## gaseous Ti(MeCp)H3⁻, doublet, anion of: trihydrido(methylcyclopentadienyl)titanium
ωB97X-D3(BJ) results
smallest H-Ti-MeCp angle: 108 degrees
largest H-Ti-MeCp angle: 131 degrees